DFT results

K3PdH5 (P4/mbm), Ba_K center (10-fold site), substitution level 1/12 by r2SCAN+D3(BJ)-ATM -> net spin moment of the cell 0.978 μB, largest spin moment on one atom 0.073 μB
Mg4Pd2Sn5 (P2/m) by HSE06 -> density of states within about 0.4 eV of the Fermi level 0.323 states/eV per atom
Ti2Mo3Si3 (Ibam), (1 0 0)-oriented surface, 9.6 Å thick film by LDA -> density of states within about 0.2 eV of the Fermi level 0.949 states/eV per atom
KCd2F5 (Immm), (1 0 0)-oriented surface, 5.2 Å thick film by HSE06 -> mean distance to the nearest neighbour 2.226 Å, distance between the film's outermost nuclei 4.920 Å, shortest distance between two atoms 2.102 Å
CaAl2O4 (P21/m), Sc substituting for Ca, 1 in 4 by LDA (remark: doubtful: it includes the strain energy of another functional's geometry) -> substitution energy 1.6 eV
RuPSe (P21/c) by r2SCAN+D3(BJ)-ATM -> volume 16 Å³ per atom
Sr4GaBi (C2/c), In_Bi center, substitution level 1/4 by r²SCAN -> density of states within about 0.4 eV of the Fermi level 0.671 states/eV per atom
MgAu2F8 (C2/m), O_F center (site 1 of 3), substitution level 1/24 by HSE06+D3 -> calculated widest gap near the Fermi level 3.277 eV, calculated gap between filled and empty levels 3.277 eV, net spin moment of the cell 1 μB, largest spin moment on one atom 0.748 μB
PbSn2ZnS4 (Cm), neutral S vacancy (site 4 of 4), 32-atom cell by AM05 -> calculated widest gap near the Fermi level 0.619 eV, calculated gap between filled and empty levels 0.619 eV
BaIrGe (P213) by rev-vdW-DF2 -> density of states within about 0.4 eV of the Fermi level 0.628 states/eV per atom
ordered Hf0.5Zr0.5Sb0.5As0.5 (P63mc), Ti_Zr center, substitution level 1/8 by mBEEF -> density of states within about 0.4 eV of the Fermi level 0.320 states/eV per atom
Cs3IrH6 (Fm-3m), (110) surface, 9.5 Å film by HSE06 -> distance between the film's outermost nuclei 8.636 Å, shortest distance between two atoms 1.662 Å
BaCuCrTe3 (P21/m), (010) surface, 4.2 Å film by r²SCAN -> ionization energy 4.7 eV
CaPt3B (P-6m2), neutral Pt-on-B antisite, 30-atom cell by r2SCAN+SOC -> density of states within about 0.4 eV of the Fermi level 0.315 states/eV per atom
YGaF6 (Fm-3m), Hf_Y center, substitution level 1/8 by PBEsol -> calculated widest gap near the Fermi level 6.397 eV, calculated gap between filled and empty levels 0.000 eV
Ti3CrN4 (R-3m), V_Ti× center (site 2 of 2), 32 atoms per supercell, pure elements as reference by PBEsol -> formation energy 3.8 eV